gas-phase reaction SrCp2 + H2O → SrCp(OH) + CpH by r2SCAN-D4//PBE0-D3(BJ) (remark: not checked against measurements) → reaction enthalpy change, ΔH_rxn (298 K) 64.2 kJ/mol
gas-phase reaction ZrCl3 → ZrCl2 + Cl by ωB97M-V//PBE0-D3(BJ) (remark: not checked against measurements; a ground state's spin is unsure) → molar enthalpy of reaction at 298 K 513.1 kJ/mol
gas-phase abstraction TaH3Cp2 + H → TaH2Cp2 + H2 by PBE0-D3(BJ)//ωB97X-D3(BJ) (remark: the same calculation in ωB97M-V missed its lab check on transition metals' reaction enthalpies; strong spin-orbit coupling is left out) → enthalpy change from reactants to products at 298 K -159.9 kJ/mol
gas-phase reaction Ir(hfac)(cod) + NH3 → Ir(NH2)(cod) + Hhfac, cod: 1,5-cyclooctadiene, hfac: hexafluoroacetylacetonato by ωB97M(2)//PBE0-D3(BJ) (remark: not checked against measurements; a species has a lower, rearranged form) → reaction enthalpy change, ΔH_rxn (298 K) 208.0 kJ/mol
gas-phase reaction RuO3 → RuO2 + O by ωB97M-V//PBE0-D3(BJ) (remark: not checked against measurements; unsure, as CCSD(T) disagrees) → molar enthalpy of reaction at 298 K 377.0 kJ/mol
bimolecular gas-phase abstraction step O + AlH(CH₃)₂ → Al(CH₃)₂ + OH by r2SCAN-D4//ωB97X-D3(BJ) → enthalpy change from reactants to products at 298 K -93.9 kJ/mol
reaction ScCl₃(g) + SiH₄(g) → Sc(SiH₃)Cl₂(g) + HCl(g) by ωB97M-V//ωB97X-D3(BJ) (remark: not checked against measurements) → enthalpy change from reactants to products at 298 K 220.8 kJ/mol, Gibbs free energy of reaction at 100 °C and 1 bar 211.1 kJ/mol, Gibbs free energy of reaction at 200 °C and 1 bar 208.8 kJ/mol, Gibbs free energy of reaction at 300 °C and 1 bar 206.3 kJ/mol, Gibbs free energy of reaction at 400 °C and 1 bar 203.8 kJ/mol
gas-phase oxidative addition MoCp(CO)(NO) + CH3CH2I → Mo(C2H5)CpI(CO)(NO) by PW6B95-D3(BJ)//ωB97X-D3(BJ) (ωB97X-V for some structures) (remark: the same calculation in ωB97M-V missed its lab check on transition metals' reaction enthalpies) → enthalpy change from reactants to products at 298 K -159.4 kJ/mol
gas-phase ligand-exchange reaction TiCl₄ + AlH₃ → TiHCl₃ + AlH₂Cl by ωB97M-V//ωB97X-D3(BJ) (remark: not checked against measurements) → enthalpy change from reactants to products at 298 K -2.8 kJ/mol, Gibbs free energy of reaction at 100 °C and 1 bar -14.3 kJ/mol, Gibbs free energy of reaction at 200 °C and 1 bar -17.4 kJ/mol, Gibbs free energy of reaction at 300 °C and 1 bar -20.5 kJ/mol, Gibbs free energy of reaction at 400 °C and 1 bar -23.7 kJ/mol
gas-phase reaction ScEt3 + H2O → ScEt2(OH) + C2H6 by PBE0-D3(BJ) (remark: not checked against measurements) → reaction enthalpy change, ΔH_rxn (298 K) -191.6 kJ/mol, entropy change of the reaction at 298 K and 1 bar -1 J/(mol K)
gas-phase reaction between AlF₃ and SiCl₂ yielding the insertion product Al(SiCl₂F)F₂ by PW6B95-D3(BJ)//ωB97X-D3(BJ) → enthalpy change from reactants to products at 298 K -106.5 kJ/mol
gas-phase reaction Al(CH3CH(CH2)CH3)F2 → AlF2 + CH3CH(CH2)CH3 by optB88-vdW//PBE0-D3(BJ) (remark: not checked against measurements) → molar enthalpy of reaction at 298 K 313.7 kJ/mol
the gas-phase reaction SiHMe3 + H2O → SiHMe2(OH) + CH4 by ωB97M-V//PBE0-D3(BJ) → reaction enthalpy change, ΔH_rxn (298 K) -98.9 kJ/mol, Gibbs free energy of reaction at 298 K and 1 bar -101 kJ/mol, Gibbs free energy of reaction at 500 K and 1 bar -101 kJ/mol, Gibbs free energy of reaction at 700 K and 1 bar -102 kJ/mol
gas-phase reaction BHI2 → BI2 + H by RPBE//PBE0-D3(BJ) (remark: not checked against measurements) → molar enthalpy of reaction at 298 K 390.7 kJ/mol
formation of OsO₂(OH)₂ from OsO₄ and H₂ via gas-phase addition by PW6B95-D3(BJ)//ωB97X-D3(BJ) (remark: not checked against measurements) → enthalpy change from reactants to products at 298 K -131.3 kJ/mol
gas-phase reaction ScCp3 + NH3 → ScCp2(NH2) + CpH by ωB97M(2)//PBE0-D3(BJ) (remark: not checked against measurements) → reaction enthalpy change, ΔH_rxn (298 K) 20.2 kJ/mol